Simulation summary

BaCdPF (space group P4/nmm), (100) surface, 10.9 Å film; DFT-r2SCAN; calculated bandgap 1.24 eV
orthorhombic AlNbO4 (space group Cmmm, no. 65); DFT-PBE; directionally averaged hole effective mass (harmonic mean) 1.667 m0
monoclinic PdAsP (space group Cc, no. 9); DFT (LDA); conduction-band effective mass 0.30 m0
monoclinic HfZrO4 (space group Pc, no. 7), (010) face, film thickness 10.1 Å; DFT-PBEsol; E_vac − E_VBM 7.10 eV
PdAl, thin film exposing the (001) face, approximately 7 Å thick, with Hf on the outermost Al sites; RPBE; electronic density of states near the Fermi level (within about 0.2 eV) 0.474 states/eV per atom
orthorhombic SrCaH4 (space group Pmc21, no. 26); PET-MAD-S 1.6 (machine-learned potential); mean atomic volume 13.3 Å³/atom
tetragonal Hf2SnSiO8 (space group I-4m2, no. 119), gallium-on-silicon substitution (Ga_Si), 1-in-4 replacement; DFT-PBEsol; cell length a 6.672 Å; lattice parameter c 6.457 Å; mean distance between the dopant and its 4 nearest neighbours 1.829 Å; ΔV_atom/V_atom 1.223 %
rhombohedral K2TaNbO6 (space group R3m, no. 160); DFT-PBEsol; mean atomic volume 12.7 Å³/atom